DFT results

compound	space group	case	experiment	functional	calculated band gap [eV]
BiF3	Pnma	(100) surface, 16.3 Å film	-	r²SCAN+D4	4.83
magnesium zinc telluride (MgZn₂Te₃)	#9	(010) surface, 6.6 Å thick	-	DFT-HSE06	2.65
sodium palladium zinc oxide (Na₂PdZnO₄)	#10	-	-	GW (G₀W₀@HSE06)	2.69
ordered CdSe₀.₄Te₀.₆(100) surface	#44	9.0 Å thick	bulk CdSe0.4Te0.6 (alloy): band gap 1.32 eV (minimum of gap versus composition)	HISS	2.48
CdTe	Pnma	-	CdTe (phase not stated): band gap 1.5 eV (bulk crystal)	MGGAC	1.96
In₄Sb₃AsSn₄S₄	#160	-	-	DFT-HSE06	0.00
YFeI	C2/m	-	-	rev-vdW-DF2	0.00
Nb₃PS₆	#11	-	-	DFT-PBEsol	0.00
Ca-Sc-Pd compound Ca₂ScPd₃	-	slab model of the (101) surface, about 10 Å thick, orientation given in the ordered crystal's axes, with strontium in place of the outermost calcium	-	DFT-r2SCAN	0.00
rubidium ruthenium iodide (Rb₂RuI₆)	#225	-	-	PBEsol+SOC	0.00
Fe-Pd-Cu compound Fe₂Pd₆Cu	#69	-	-	DFT-HSE06	0.00
Sc-Pd-Ag compound ScPd₅Ag₂	-	slab model of the (100) surface, t_film ≈ 8 Å, surface ∥ parent {110}_tet, Zn replacing the outermost Ag	-	DFT-r2SCAN	0.00